Calculated properties

| compound | system | method | remark | ⁶⁷Zn C_Q [MHz] |
|---|---|---|---|---|
| amorphous InGaZnO<sub>4</sub> | Zn atom (bonded to 4 O at 1.92 to 2.10 Å), sample 8, generated by quenching, no defect introduced | LAK on r2SCAN geometries | such values missed their lab check; a learned potential made the glass | 28.5 |